DFT results

1. amorphous HfO2 surface with an OH density of 6.7 nm⁻², reaction C6H11* + H2 → C6H12 + H* at a full inhibitor layer of 3-hexyne (bound by hexyne + H* → C6H11*; 2.5 per nm²), 1.19 nm² supercell, gas pressure 10 Pa: transition-state theory on rev-vdW-DF2//r2SCAN+rVV10 (remark: r2SCAN+rVV10 missed its lab check on layers' densities and losses; a higher saddle may lie on the way; one patch of a glass that a learned potential made; with estimated vibrations) log10 of the site-normalised net rate (s⁻¹) at 150 °C, parallel reactions not considered -30.8, log10 of the site-normalised net rate (s⁻¹) at 250 °C, parallel reactions not considered -24.4, log10 of the site-normalised net rate (s⁻¹) at 350 °C, parallel reactions not considered -20.0, log10 of the site-normalised net rate (s⁻¹) at 450 °C, parallel reactions not considered -16.8
2. methyl-terminated amorphous SiO2 with residual OH (2.8 Si-CH3 and 1.4 OH per nm²), a model of SiOCH, reaction O-H* + hexyne → O-(hexyne·H)* (hexyne = 3-hexyne), 1.45 nm² supercell, gas pressure 10 Pa: transition-state theory on optB88-vdW//r2SCAN+rVV10 (remark: r2SCAN+rVV10 missed its lab check on sticking probabilities; one patch of a glass that a learned potential made; the slab may have a lower form) log10 of the site-normalised net rate (s⁻¹) at 150 °C, parallel reactions not considered -11.9, log10 of the site-normalised net rate (s⁻¹) at 250 °C, parallel reactions not considered -9.8, log10 of the site-normalised net rate (s⁻¹) at 350 °C, parallel reactions not considered -8.4, log10 of the site-normalised net rate (s⁻¹) at 450 °C, parallel reactions not considered -7.3
3. bare Ru(0001), reaction [C2H5O]* + Hf(OtBu)4 → OtBu* + [C2H5O]Hf(OtBu)3 (Hf(OtBu)4 = tetrakis(tert-butoxo)hafnium) at a full inhibitor layer of ethanol (bound by EtOH → C2H5O* + ½ H2; 5.7 per nm²), 1.57 nm² cell, gas at 10 Pa: transition-state theory on r2SCAN+rVV10 (remark: not checked against measurements; from a constrained structure, not a true saddle; the final products' energy is unknown; with estimated vibrations) log10 of the site-normalised net rate (s⁻¹) at 150 °C, parallel reactions not considered -41.4, log10 of the site-normalised net rate (s⁻¹) at 250 °C, parallel reactions not considered -34.5, log10 of the site-normalised net rate (s⁻¹) at 350 °C, parallel reactions not considered -29.8
4. amorphous Al2O3 with 7.2 OH per nm², reaction O-H* + SiMe3(NEt2) → O-SiMe3* + HNEt2 (SiMe3(NEt2) = (diethylamino)trimethylsilane), 1.11 nm² cell, gas at 10 Pa: transition-state theory on rev-vdW-DF2//r2SCAN+rVV10 (remark: this method missed its lab check on sticking probabilities; one patch of a glass that a learned potential made; the slab has a lower form) log10 of the site-normalised net rate (s⁻¹) at 150 °C, parallel reactions not considered -4.1, log10 of the site-normalised net rate (s⁻¹) at 250 °C, parallel reactions not considered -4.0, log10 of the site-normalised net rate (s⁻¹) at 350 °C, parallel reactions not considered -4.0, log10 of the site-normalised net rate (s⁻¹) at 450 °C, parallel reactions not considered -3.9
5. non-crystalline Si3N4 with 4.3 surface NH2 and 4.3 surface NH per square nanometer, reaction N-H* + Ru(tmm)(CO)3 → N-Ru(CO)3(tmm·H)* (Ru(tmm)(CO)3 = tricarbonyl(trimethylenemethane)ruthenium) at a full inhibitor layer of methanesulfonic acid (bound by MeSO3H + NH2* → CH3SO3* + NH3; 3.4 per nm²), less one molecule per cell,, 1.16 nm² supercell, gas pressure 10 Pa: transition-state theory on HSE06-D3(BJ)//r2SCAN+rVV10 (remark: not checked against measurements; its edge-sharing tetrahedra may be unusually reactive; one patch of a glass that a learned potential made; the product can fall back, so it assumes a further step that takes 1 s; the slab has a lower form; with estimated vibrations) log10 of the site-normalised net rate (s⁻¹) at 150 °C, parallel reactions not considered -21.9, log10 of the site-normalised net rate (s⁻¹) at 250 °C, parallel reactions not considered -20.3, log10 of the site-normalised net rate (s⁻¹) at 350 °C, parallel reactions not considered -19.2